First-principles data

1. Ti$_{2}$Cu (I4/mmm, tetragonal), (101)-oriented surface, outermost layer half a layer of Cu, subsurface Ti: r2SCAN surface energy 2.32 J/m²
2. La2ZnAl (P4/mmm), (100) surface, ending in 2 La over ZnAl: r2SCAN work function 2.95 eV
3. HfZrO4 (Pc), F on O's site next to a vacancy of Zr, an ordered alloy: HSE06 (remark: F_O–v_Zr(+1) can rearrange into a lower defect; the host may rearrange around F_O–v_Zr(+1); F_O–v_Zr can rearrange into a lower defect; v_Zr(0) can rearrange into a lower defect; the host may rearrange around v_Zr(0); v_Zr can rearrange into a lower defect) binding energy (positive if they attract) (F_O(+1) + v_Zr(0) → F_O–v_Zr(+1)) 0.53 eV
4. BaLa$_{2}$MnS$_{5}$ (I4/mcm, tetragonal), barium–lanthanum anti-site defect pair, charge: 0: r2SCAN energy to exchange two nearby atoms 1.25 eV
5. Ca$_{2}$ScSbO$_{6}$ (P2$_{1}$/c, monoclinic), Ca monovacancy: r2SCAN with HSE06 band edges (remark: further charges may be stable) emission width at 300 K (electron capture at charge -1) 0.70 eV
6. YSc2In3Se6 (C2/m), In vacancy, site 4h at 0 0.16 0.5: HSE06 transition level above valence band (0/-1) 0.00 eV, transition level below conduction band (0/-1) 0.73 eV
7. SrAlSi (P$\bar{6}$m2, hexagonal), (10$\bar{1}$1)-oriented surface, outermost layer Al, subsurface Sr: r2SCAN work function 3.50 eV
8. MgGaN (P4/nmm, tetragonal), (001)-oriented surface, outermost layer Ga, subsurface N: r2SCAN surface energy 1.34 J/m²
9. Fe$_{5}$Pt (Cmmm, orthorhombic), (110)-oriented surface, outermost layer Fe, subsurface Fe and Fe and, on the other side, outermost layer Fe, subsurface Fe and Pt: r2SCAN mean surface energy 2.45 J/m², mean tensile surface stress averaged over directions 0.3 N/m
10. bcc wolfram, Ag–vacancy pair moving on the W sublattice: r2SCAN migration barrier (in all three dimensions) 1.96 eV, top of the highest hop in which the guest moves 0.70 eV, activation energy of diffusion 5.01 eV, vacancy formation energy 3.67 eV, solute-vacancy binding energy (positive if they attract) 0.62 eV
11. potassium orthostannate (P$\bar{1}$, triclinic), ($\bar{1}$13)-oriented surface, outermost layer O, subsurface K: r2SCAN surface energy 0.64 J/m²
12. KZr(HPO$_{4}$)(PO$_{4}$) (P2/c, monoclinic), O monovacancy, site 4g at 0.25 0.29 0.21: r2SCAN with HSE06 band edges (remark: further charges may be stable) zero phonon line (electron capture at charge +1) 3.34 eV, relaxation energy (electron capture at charge +1) 1.80 eV, mean phonon energy (electron capture at charge +1) 100 meV, classical barrier to nonradiative capture (electron capture at charge +1) 0.33 eV, emission peak if radiative (electron capture at charge +1) 1.53 eV, emission width at 300 K (electron capture at charge +1) 1.02 eV
13. Li$_{4}$Ca$_{2}$MgSi$_{2}$N$_{6}$ (C2/m, monoclinic), (11$\bar{1}$)-oriented surface, outermost layer Li, subsurface LiCaN: r2SCAN surface energy 1.16 J/m²
14. Sc$_{3}$GaTe$_{6}$ (Cmc2$_{1}$, orthorhombic), Sc interstitial: r2SCAN+rVV10 with HSE06 band edges (remark: further charges may be stable) transition level above valence band (+3/+2) 0.12 eV, transition level below conduction band (+3/+2) 0.94 eV, transition level above valence band (+2/+1) 0.66 eV, transition level below conduction band (+2/+1) 0.39 eV
15. β-V2N (P-31m), (0001) surface, ending in half a plane of N over 3 V: r2SCAN work function 4.88 eV
16. Cu$_{2}$CdGeSe$_{2}$S$_{2}$ (C2, monoclinic), Cu-site Co, in the growth that favours it most: r2SCAN with HSE06 band edges (remark: further charges may be stable) formation energy with Fermi level in mid gap 0.54 eV
17. monoclinic zirconium(IV) oxide, Zr-site Si complexed with a Zr monovacancy: HSE06 (remark: the host may rearrange around Si_Zr–v_Zr(0); the host may rearrange around v_Zr(0); v_Zr can rearrange into a lower defect) binding energy (positive if they attract) (Si_Zr(0) + v_Zr(0) → Si_Zr–v_Zr(0)) 0.86 eV
18. LaV0.625Y0.375O3 (Pnma), random alloy: r2SCAN+U mean nearest neighbour distances (V–O) 2.05 Å, mean nearest neighbour distances (Y–O) 2.22 Å
19. InGa2As3 (Cc), As vacancy, site 4a at 0.36 0.41 0.11, in the growth that favours it most: r2SCAN+rVV10 with HSE06 band edges formation energy with Fermi level in mid gap 2.09 eV
20. DyMnB$_{4}$ (Pbam, orthorhombic), (100)-oriented surface, outermost layer B (out of DyMnB), subsurface B, DyMn (out of DyMnB), B, B, B, B, DyMnB, B, B, DyMnB and B: r2SCAN mean surface energy 3.04 J/m², mean tensile surface stress averaged over directions 1.5 N/m
21. Ti2InN0.5C0.5 (P63/mmc), random alloy: r2SCAN volume 14.7 Å³ per atom
22. InGeO3 (P-31m), In vacancy: r2SCAN with HSE06 band edges (remark: further charges may be stable) transition level above valence band (0/-1) 1.14 eV, transition level below conduction band (0/-1) 1.59 eV, transition level above valence band (-1/-3) 1.47 eV, transition level below conduction band (-1/-3) 1.27 eV
23. InAl$_{7}$N$_{8}$ (Cm, monoclinic), Al-site Si, site 4b at 0.25 0.25 0.5, in equilibrium with the phases into which the crystal would decompose: r2SCAN with HSE06 band edges formation energy with Fermi level in mid gap -0.02 eV
24. Ca₃AsBr₃ (#221), (1 1 0) facet, outermost layer a half layer of Ca₂Br₂, subsurface CaAsBr: r2SCAN+rVV10 tensile surface stress averaged over directions 0.4 N/m